Simulation summary

1. ordered CdS$_{0.6}$Se$_{0.4}$ [#160], uniaxial [0001] strain of -0.75%: Stillinger-Weber (force field) volume per atom 25.8 A^3/atom
2. MoS$_2$ (molybdenum sulfide), 2D slab, uniaxial strain ε$_{yy}$ = +1%, y in-plane and ⊥ shortest lattice vector: DFT (PBE) (remark: without LO-TO splitting) highest optical phonon frequency at Γ 457 cm⁻¹